At the ωB97M-V//ωB97X-D3(BJ) level, anion fragmentation (Rh(PF$_{3}$)$_{2}$⁻ → Rh(PF$_{3}$) + PF$_{3}$⁻, gas phase) (remark: not checked against measurements) shows a dissociation energy at 0 K of 4.07 eV.
According to ωB97M-V//ωB97X-D3(BJ), Cl atom loss from the rearranged gas-phase AlOCl$_{2}$⁺ ion to give AlOCl⁺ (remark: not checked against measurements) has a dissociation energy at 0 K of 2.94 eV.
According to ωB97M-V//ωB97X-D3(BJ), the gas-phase dissociation iPr-fmd⁺ (rearranged) → (CH3)2CHNCH⁺ + NiPr (parent molecule: the neutral radical of the N,N'-diisopropylformamidinato ligand) (remark: not checked against measurements) has a dissociation energy at 0 K of 4.04 eV.
At the ωB97M-V//ωB97X-D3(BJ) level, the gas-phase dissociation InH3(SMe2)⁺ (in loosely held pieces) → InH3 + Me2S⁺ (remark: not checked against measurements; DFT may falsely share the charge between the ion's pieces) shows a dissociation energy at 0 K of 0.94 eV.
According to ωB97M-V//ωB97X-D3(BJ), bond cleavage in gaseous MoO$_{2}$H$_{2}$⁻ yielding MoO$_{2}$H⁻ and a neutral H atom (remark: not checked against measurements) has a dissociation energy at 0 K of 3.10 eV.
According to ωB97M-V//ωB97X-D3(BJ), anion dissociation (SiH$_{2}$Br$_{2}$⁻ → SiHBr$_{2}$ + H⁻, gas phase) (remark: not checked against measurements) has a dissociation energy at 0 K of 3.71 eV.
At the ωB97M-V//ωB97X-D3(BJ) level, removal of one neutral C2H4 fragment from the free AlCl3(C2H4)⁻ ion to leave AlCl3⁻ (remark: not checked against measurements) shows a dissociation energy at 0 K of 1.13 eV.
At the ωB97M-V//ωB97X-D3(BJ) level, the gas-phase dissociation GeCl2(OtBu)⁺ → GeCl(OtBu)⁺ + Cl (remark: not checked against measurements; the ion is at best metastable) shows a dissociation energy at 0 K of 3.40 eV.
According to ωB97M-V//ωB97X-D3(BJ), loss of I⁺ from gas-phase CoI(CO)$_{3}$⁺ leaving neutral Co(CO)$_{3}$ (remark: not checked against measurements; includes a large, rough spin-orbit shift; a ground state's spin is unsure) has a dissociation energy at 0 K of 4.51 eV.
At the ωB97M-V//ωB97X-D3(BJ) level, the gas-phase dissociation tBuCOOH⁺ → CH3C(CH2)(CH3)C(O)OH⁺ (rearranged) + H (parent molecule: pivalic acid) (remark: not checked against measurements) shows a dissociation energy at 0 K of 1.12 eV.
According to ωB97M-V//ωB97X-D3(BJ), the gas-phase dissociation Ta(SiMe3)Cl4⁺ (rearranged) → Ta(SiMe3)Cl3 + Cl⁺ (remark: not checked against measurements) has a dissociation energy at 0 K of 9.77 eV.
At the ωB97M-V//ωB97X-D3(BJ) level, the gas-phase dissociation Mg(iPr-amd)⁻ → Mg + iPr-amd⁻ (iPr-amd: N,N'-diisopropylacetamidinato) (remark: not checked against measurements) shows a dissociation energy at 0 K of 0.97 eV.